DFT results

crystal, symmetry, functional, onset of direct absorption at 1 per μm [eV], calculated onset above band gap [eV], onset of direct absorption at 10 per μm [eV], direct absorption at 589 nm [per μm], efficiency of an ideal solar cell 0.5 μm thick by direct absorption [%]
mullite-type Bi₂Al₄O₉, -, r2SCAN shifted to the HSE06 gap, 4.86, 0.77, 5.34, 0.00, 0.0
Ba₃Sc₄O₉ (barium scandium oxide), R3̄, r2SCAN shifted to the HSE06 gap, 5.40, 0.31, 5.66, 0.00, 0.0
Na₂CrCl₄ (sodium chromium chloride), P2₁/c, r2SCAN+U shifted to the HSE06 gap, 3.54, 0.05, 6.04, 0.00, 0.9
O8 P2 Sr1 Ti1, C2/m, r2SCAN shifted to the HSE06 gap, 4.42, 0.07, 4.86, 0.00, 0.0
C₁₀H₁₂CdCl₂CuN₄O₇, P1̄, r2SCAN+rVV10 shifted to the HSE06 gap, 3.90, 0.34, 4.32, 0.00, 0.3
K3AsO3S, R3c, r2SCAN shifted to the HSE06 gap, 5.00, 0.25, 5.75, 0.00, 0.0
C13H17NO3S3, P-1, r2SCAN+rVV10 shifted to the HSE06 gap, 4.01, 0.42, 5.32, 0.00, 0.3
O6 Pb2 Te1 Zn1, C2/m, r2SCAN shifted to the HSE06 gap, 3.79, 0.96, 4.84, 0.00, 0.2